Formula, Symmetry, System, Method, Result
W-Mo compound W3Mo2, "C2/m, no. 12", "(001) face, 10.0 Å film", r2SCAN meta-GGA, average nearest-neighbor distance ⟨dNN⟩ 2.648 Å; slab thickness between the outermost nuclei 8.631 Å; separation of the closest pair of atoms 2.581 Å
Hf-Zr compound HfZr5, "P6/mmm, no. 191", -, PET-OMAD-S (machine-learned potential), volume per atom 22.1 Å³ per atom
TlBiSeTe(11-20), "R3m, no. 160", 6.5 Å film, PBE0@PBE, valence band maximum below the vacuum level 5.02 eV
FeB-type titanium monosilicide(010), -, 3.6 Å film, DFT (PBE), density of states N(E) averaged over approximately EF ± 0.2 eV 0.823 states/eV per atom